amorphous In-Zn oxide (In:Zn = 1:3), Zn atom (bonded to 4 O; 2.50 Å from the defect) at interstitial H (charge +1; as a hydroxyl; nearest metals Zn at 2.2 Å, Zn at 2.5 Å, In at 2.7 Å, In at 2.8 Å and Zn at 2.8 Å) | DFT (r2SCAN) (remark: not checked against measurements; a learned potential made the glass; without the cell's charged background, about 0.2 eV higher per unit of positive charge; with the core hole its sign may differ) | initial-state Zn 1s binding-energy shift (relative to its element's mean in the defect-free film): -0.05 eV | initial-state Zn 1s binding-energy shift (relative to the same atom without the defect): 0.15 eV